1. beta-silicon nitride, H<sub>i</sub>, charge 0, spin 1/2, about C3h symmetry, nucleus: Si with 4 N at 1.73 to 1.74 Å, 2.68 Å from the atom with the most spin, mean of 3 alike: r²SCAN on HSE06 geometries (remark: this charge is never the stable one; the isotropic part lacks core polarization) ²⁹Si isotropic hyperfine coupling constant -3.00 MHz, ²⁹Si anisotropic hyperfine parameter b (with A∥ = a + 2b) -0.49 MHz